Simulation summary

MgO (Fm-3m), N on O's site next to Na on Mg's site, charge +1, spin 1/2, about Cs symmetry, nucleus: Mg with 6 O at 2.04 to 2.26 Å, 3.01 Å from the atom with the most spin, mean of 2 alike by PBEsol on HSE06 geometries (remark: this charge is never the stable one; the isotropic part lacks core polarization) => isotropic part of the ²⁵Mg hyperfine tensor -2.23 MHz, anisotropic ²⁵Mg hyperfine coupling constant b (A∥ = a + 2b) -0.35 MHz
(101) face of α-cristobalite (SiO$_{2}$) bearing 4.9 single silanols (≡Si–OH) per square nanometre, reaction O-H* + BCl3 + NMe3 → O-BCl2* + NMe3·HCl (first ligand exchange), 1.63 nm² cell by r2SCAN+rVV10 => vacuum-referenced highest occupied level of the unreacted slab -8.31 eV, slab LUMO energy relative to vacuum before the reaction step -1.59 eV
a-TiSi$_{2}$O$_{6}$, one He atom, at one cell's bottleneck, in a ring of 1 Ti, 7 Si and 8 O atoms, centred 1.73 Å from the nearest atom of the undisturbed glass, closest contact He to O 2.40 Å by r2SCAN on r2SCAN+rVV10 geometries (remark: not checked against measurements; a learned potential made the glass) => gas permeation barrier, taken as the maximum insertion energy along the easiest path through the glass with respect to the free gas 0.28 eV, migration barrier from the lowest-energy site to the highest saddle point on the most favorable path through the glass 0.28 eV
amorphous In$_{2}$O$_{3}$, O atom (neighbours In at 2.00 Å (which has 5 O), In at 2.07 Å (5 O), In at 2.12 Å (5 O)), defect-free, quenched sample 5, 1 eV broadening, energy scale calibrated to ZnO's measured peak by LAK with a full core hole on r2SCAN geometries (remark: such values missed their lab check; a learned potential made the glass) => leading-edge position of the O K-edge XAS at σ$_{abs}$ = 0.25 Mb 531.14 eV, center of mass of the O K-edge XAS spectrum between 528 and 548 eV 538.32 eV, energy position of peak 1 of 4 in the O K-edge X-ray absorption near-edge structure 532.9 eV, E$_{peak}$ (O K-edge XAS, 2nd of 4 peaks) 537.0 eV, O K-edge XANES peak position (peak 3 of 4) 540.1 eV, energy of the 4th of 4 peaks in the oxygen K-edge X-ray absorption spectrum 545.2 eV